{"compound": "AuBa₄RhZn₂", "space_group": "P-6m2, #187", "method": "r2SCAN+rVV10", "elastic constant (C11) [GPa]": 42.1, "elastic constant (C12) [GPa]": 26.4, "elastic constant (C13) [GPa]": 8.6, "elastic constant (C33) [GPa]": 24.1, "elastic constant (C44) [GPa]": 2.3}
{"compound": "RbCrV2O7", "space_group": "P2/c", "method": "r2SCAN+U", "elastic constant (C44) [GPa]": 67.5, "elastic constant (C55) [GPa]": 29.3, "elastic constant (C66) [GPa]": 40.9, "elastic constant (C15) [GPa]": -3.5, "elastic constant (C25) [GPa]": -10.6, "elastic constant (C35) [GPa]": -22.1}
{"compound": "Mg2PtZn", "space_group": "Cmcm", "method": "r2SCAN", "elastic constant (C11) [GPa]": 132, "elastic constant (C12) [GPa]": 54.9, "elastic constant (C13) [GPa]": 44.2, "elastic constant (C22) [GPa]": 162, "elastic constant (C23) [GPa]": 57.4, "elastic constant (C33) [GPa]": 156}
{"compound": "AgO₈PtS₂", "space_group": "C2/m, #12", "method": "r2SCAN", "elastic constant (C11) [GPa]": 74.6, "elastic constant (C12) [GPa]": 28.9, "elastic constant (C13) [GPa]": 28.8, "elastic constant (C22) [GPa]": 169, "elastic constant (C23) [GPa]": 53.3, "elastic constant (C33) [GPa]": 80.4}